Simulation summary

DFT (PBEsol) gives a neutral Al monovacancy (V<sub>Al</sub>) (site 3 of 5) in Ga<sub>3</sub>Al<sub>5</sub>P<sub>4</sub>As<sub>4</sub> (R3m) (supercell size: 48 atoms) (remark: doubtful: the moment doesn't fit the electron count, so bands are partly filled on this k-mesh) a total spin moment per cell of 1.358 Bohr magnetons and a maximum spin magnetic moment on a single atom of 0.198 Bohr magnetons.
r2SCAN+D3(BJ)-ATM predicts that a neutral Ba monovacancy (V<sub>Ba</sub>) (site 1 of 2) in BaO<sub>2</sub> (barium dioxide) (Cmce) (supercell size: 24 atoms) has a total spin moment per cell of 2 Bohr magnetons and a maximum spin magnetic moment on a single atom of 0.290 Bohr magnetons.
DFT (PBEsol) gives Ag incorporated on the Si sublattice (Ag<sub>Si</sub>) (site 1 of 2) in 4H-carborundum (P6<sub>3</sub>mc) (x_Ag = 6.25%) (remark: doubtful) a total spin moment per cell of 0.999 Bohr magnetons.
DFT-LDA predicts that a neutral Ca monovacancy (V<sub>Ca</sub>) in CaMg<sub>2</sub>S<sub>3</sub> (Immm) (supercell size: 30 atoms) (remark: doubtful: the moment doesn't fit the electron count, so bands are partly filled on this k-mesh) has a total spin moment per cell of 0.610 Bohr magnetons and a maximum spin magnetic moment on a single atom of 0.076 Bohr magnetons.
r2SCAN+D3(BJ) gives a neutral Zr monovacancy (V<sub>Zr</sub>) in CuZrI<sub>6</sub> (C2) (supercell size: 32 atoms) (remark: doubtful: the moment doesn't fit the electron count, so bands are partly filled on this k-mesh) a total spin moment per cell of 2.174 Bohr magnetons and a maximum spin magnetic moment on a single atom of 0.307 Bohr magnetons.
r2SCAN+D3(BJ) predicts that Ge incorporated on the As sublattice (Ge<sub>As</sub>) in BaTa<sub>2</sub>As<sub>2</sub>O<sub>11</sub> (R-3m) (x_Ge = 12.5%) has a total spin moment per cell of 1 Bohr magnetons.
HSE12s gives a neutral Hf vacancy in HfFe4Pt (F-43m) (24-atom cell) (remark: doubtful) a total spin moment per cell of 48.14 Bohr magnetons.
LMBJ predicts that Rh incorporated on the Sn sublattice (Rh<sub>Sn</sub>) in NaCl-type stannous telluride (site fraction 1/16) (remark: doubtful) has a total spin moment per cell of 1 Bohr magnetons.
MS1 gives Pb substituting for Ta in Ba2LaTaO6 (C2/m) (1 in 4) a total spin moment per cell of 1.002 Bohr magnetons and a maximum spin magnetic moment on a single atom of 0.152 Bohr magnetons.
DFT (PBEsol) gives P incorporated on the O sublattice (P<sub>O</sub>) (3-fold site) in CsOsNO<sub>3</sub> (Pnma) (site fraction 1/12) a total spin moment per cell of 1 Bohr magnetons and a maximum spin magnetic moment on a single atom of 0.374 Bohr magnetons.
hybrid DFT (HSE06) predicts that a neutral native O interstitial (O<sub>i</sub>) in RaCoTeO<sub>6</sub> (P312) (supercell size: 27 atoms) has a total spin moment per cell of 5 Bohr magnetons and a maximum spin magnetic moment on a single atom of 1.318 Bohr magnetons.
DFT (PBEsol) gives a neutral Na vacancy in CsNaHgS2 (C2/m) (30-atom cell) (remark: doubtful: the moment doesn't fit the electron count, so bands are partly filled on this k-mesh) a total spin moment per cell of 0.657 Bohr magnetons and a maximum spin magnetic moment on a single atom of 0.097 Bohr magnetons.
LDA (VWN) predicts that a neutral Na antisite on the Bi site (Na<sub>Bi</sub>) (11-fold site) in ordered Cs<sub>0.5</sub>Na<sub>2.5</sub>Bi (P3m1) (supercell size: 32 atoms) has a total spin moment per cell of 0.001 Bohr magnetons and a maximum spin magnetic moment on a single atom of 0.000 Bohr magnetons.
TASK gives Re incorporated on the Si sublattice (Re<sub>Si</sub>) in α-quartz silicon(IV) oxide (P3<sub>2</sub>21) (site fraction 1/9) a total spin moment per cell of 0.999 Bohr magnetons.
DFT (PBEsol) predicts that a neutral F monovacancy (v<sub>F</sub>) (site 1 of 2) in RbH<sub>4</sub>VO<sub>2</sub>F<sub>4</sub> (C2/c) (supercell size: 24 atoms) has a total spin moment per cell of 5 Bohr magnetons and a maximum spin magnetic moment on a single atom of 2.011 Bohr magnetons.
optB88-vdW predicts that Bi incorporated on the Pt sublattice (Bi<sub>Pt</sub>) in Rb<sub>2</sub>PtTe<sub>2</sub> (C2/m) (site fraction 1/7) has a total spin moment per cell of 0.979 Bohr magnetons and a maximum spin magnetic moment on a single atom of 0.364 Bohr magnetons.
rVV10 gives Cu incorporated on the Si sublattice (Cu<sub>Si</sub>) in Mg<sub>2</sub>SiO<sub>4</sub> (dimagnesium silicate) (Cmc2<sub>1</sub>) (site fraction 1/6) a total spin moment per cell of 1 Bohr magnetons and a maximum spin magnetic moment on a single atom of 0.406 Bohr magnetons.
MGGAC predicts that vanadium incorporated on the Ta sublattice in Mn<sub>2</sub>Ta<sub>2</sub>O<sub>7</sub> (C2/m) (site fraction 1/6) (remark: not the ground state) has a total spin moment per cell of 30 Bohr magnetons and a maximum spin magnetic moment on a single atom of 4.557 Bohr magnetons.
SOGGA11 predicts that B substituting for P in CuPN2 (I-42d) (1 in 8) has a total spin moment per cell of 2 Bohr magnetons and a maximum spin magnetic moment on a single atom of 0.229 Bohr magnetons.
PBEsol+SOC predicts that Au incorporated on the Hg sublattice (Au<sub>Hg</sub>) in montroydite (mercury monoxide) (site fraction 1/16) has a total spin moment per cell of 0.941 Bohr magnetons, a maximum spin magnetic moment on a single atom of 0.340 Bohr magnetons and a maximum on-site orbital magnetic moment (absolute value) of 0.076 Bohr magnetons.
r2SCAN+rVV10 gives Sn incorporated on the Sb sublattice (Sn<sub>Sb</sub>) (site 4 of 5) in Ga<sub>3</sub>Al<sub>3</sub>PSb<sub>5</sub> (Pmm2) (site fraction 1/10) (remark: doubtful) a total spin moment per cell of 0.111 Bohr magnetons and a maximum spin magnetic moment on a single atom of 0.018 Bohr magnetons.
DFT (PBEsol) predicts that In substituting for Sn in ilmenite CdSnO3 (R-3) (1 in 8) has a total spin moment per cell of 1 Bohr magnetons and a maximum spin magnetic moment on a single atom of 0.094 Bohr magnetons.
mBEEF predicts that Te incorporated on the P sublattice (Te<sub>P</sub>) in MgP<sub>2</sub>H<sub>10</sub>O<sub>10</sub> (P-1) (site fraction 1/4) has a total spin moment per cell of 1 Bohr magnetons and a maximum spin magnetic moment on a single atom of 0.203 Bohr magnetons.
hybrid DFT (HSE06) gives Br substituting for Se (next to 3 Cd and 1 Zn) in Cd2ZnSeTe2 (P3m1) (1 in 6) (remark: doubtful: a missing or small moment may come from starting with too little spin, or none) a total spin moment per cell of 0.000 Bohr magnetons and a maximum spin magnetic moment on a single atom of 0.000 Bohr magnetons.
DFT (r2SCAN) gives a neutral Ga monovacancy (V<sub>Ga</sub>) (site 1 of 3) in Cu<sub>4</sub>Ga<sub>3</sub>AlO<sub>8</sub> (P2/m) (supercell size: 32 atoms) a total spin moment per cell of 3 Bohr magnetons and a maximum spin magnetic moment on a single atom of 0.231 Bohr magnetons.
DFT-LDA gives Co incorporated on the Cu sublattice (Co<sub>Cu</sub>) in Cu<sub>2</sub>CdSnSeTe<sub>3</sub> (Cm) (site fraction 1/8) (remark: doubtful: the moment doesn't fit the electron count, so bands are partly filled on this k-mesh) a total spin moment per cell of 2.211 Bohr magnetons and a maximum spin magnetic moment on a single atom of 1.778 Bohr magnetons.
WC predicts that Mg incorporated on the Bi sublattice (Mg<sub>Bi</sub>) (site 1 of 2) in beta-bismuth orthotantalate (site fraction 1/4) has a total spin moment per cell of 0.989 Bohr magnetons and a maximum spin magnetic moment on a single atom of 0.197 Bohr magnetons.
DFT (PBEsol) gives Fe substituting for Zn in Ba2ZnO3 (C2/c) (1 in 4) a total spin moment per cell of 4 Bohr magnetons and a maximum spin magnetic moment on a single atom of 3.103 Bohr magnetons.
DFT (r2SCAN) gives a neutral Te-on-Cd antisite in CdHg3Se3Te (R3m) (32-atom cell) (remark: doubtful) a total spin moment per cell of 0.250 Bohr magnetons and a maximum spin magnetic moment on a single atom of 0.075 Bohr magnetons.
optB86b-vdW gives Sb incorporated on the Mn sublattice (Sb<sub>Mn</sub>) in Y<sub>2</sub>ZnMnO<sub>6</sub> (C2/m) (site fraction 1/4) a total spin moment per cell of 9.998 Bohr magnetons and a maximum spin magnetic moment on a single atom of 3.478 Bohr magnetons.
r2SCAN+rVV10 predicts that Mo_W in double perovskite Ca₂MnWO₆ (1/4 substitution) (remark: not the ground state) has a total spin moment per cell of 20 Bohr magnetons and a maximum spin magnetic moment on a single atom of 4.229 Bohr magnetons.
DFT (r2SCAN) gives Se incorporated on the F sublattice (Se<sub>F</sub>) in a sheet of UO<sub>2</sub>F<sub>2</sub> (uranium difluoride dioxide) (site fraction 1/14) a total spin moment per cell of 1 Bohr magnetons and a maximum spin magnetic moment on a single atom of 0.623 Bohr magnetons.